First-principles data

Within r²SCAN, AgGeF<sub>3</sub> (Pnma, #62) is found to have a net magnetic moment of 0.00 μB/atom. Within r²SCAN, Ta<sub>2</sub>Mn<sub>3</sub>Cu (P6<sub>3</sub>/mmc, #194) is found to have a net magnetic moment of 0.00 μB/atom. MgNiAl5 (Pmmn) was studied in r²SCAN, where its net magnetic moment equals 0.00 μB/atom. Within r²SCAN, YInW<sub>2</sub>N<sub>6</sub> (I4<sub>1</sub>/a, #88) is found to have a net magnetic moment of 0.00 μB/atom. Nd<sub>2</sub>Zr<sub>3</sub>N<sub>3</sub> (P4/nmm, #129) was studied in r²SCAN (remark: 4f moments left out), where its net magnetic moment equals 0.00 μB/atom. Within r2SCAN+rVV10, Cs<sub>2</sub>HgS<sub>2</sub> (Pbam, #55) is found to have a net magnetic moment of 0.00 μB/atom. Tl<sub>2</sub>SnS<sub>3</sub> (Pnma, #62) was studied in r2SCAN+rVV10, where its net magnetic moment equals 0.00 μB/atom. RhInSb<sub>2</sub> (C2/c, #15) was studied in r2SCAN+rVV10, where its net magnetic moment equals 0.00 μB/atom. Within r2SCAN+rVV10, GaSn3S7 (R-3) is found to have a net magnetic moment of 0.00 μB/atom. Pr<sub>4</sub>RuPt<sub>7</sub> (R-3m, #166) was studied in r²SCAN (remark: 4f moments left out), where its net magnetic moment equals 0.00 μB/atom. IrWO<sub>5</sub> (P-1, #2) was studied in r2SCAN+rVV10 (remark: the magnetic order is undecided), where its net magnetic moment equals 0.00 μB/atom. Within r2SCAN+U, CuGaO(AsO<sub>4</sub>) (Pnma, #62) is found to have a net magnetic moment of 0.00 μB/atom. Within r²SCAN, antiperovskite Mg<sub>3</sub>AsN (Pm-3m, #221) is found to have a net magnetic moment of 0.00 μB/atom. Within r2SCAN+rVV10, LaMgGaTe4 (I-4) is found to have a net magnetic moment of 0.00 μB/atom. Within r2SCAN+rVV10, LiZnIn<sub>3</sub>Bi<sub>4</sub> (R3m, #160) is found to have a net magnetic moment of 0.00 μB/atom. In<sub>2</sub>WO<sub>7</sub> (C2/c, #15) was studied in r2SCAN+rVV10, where its net magnetic moment equals 0.00 μB/atom. Within r²SCAN, NiNb<sub>2</sub>N<sub>3</sub> (P6<sub>3</sub>/mcm, #193) (remark: the magnetic order is undecided) is found to have a net magnetic moment of 0.33 μB/atom. Within PBEsol, KSr2RuNb2O9 (P2/m) is found to have a net magnetic moment of 0.00 μB/atom. Within r²SCAN, Th<sub>5</sub>CdAlAs<sub>3</sub> (Amm2, #38) is found to have a net magnetic moment of 0.00 μB/atom. Within r²SCAN, NiCr<sub>2</sub>GeO<sub>6</sub> (R3, #146) is found to have a net magnetic moment of 0.00 μB/atom. HfMo<sub>3</sub>O<sub>6</sub> (C2/m, #12) was studied in r²SCAN, where its net magnetic moment equals 0.00 μB/atom. Fe<sub>9</sub>Ni<sub>2</sub>Ir<sub>5</sub> (P4/mmm, #123) was studied in r²SCAN, where its net magnetic moment equals 2.14 μB/atom. Ca2NiCoN2 (Pmmm) was studied in PBEsol, where its net magnetic moment equals 0.00 μB/atom. Within r2SCAN+rVV10, titanium oxynitrate (P2<sub>1</sub>/m, #11) is found to have a net magnetic moment of 0.00 μB/atom.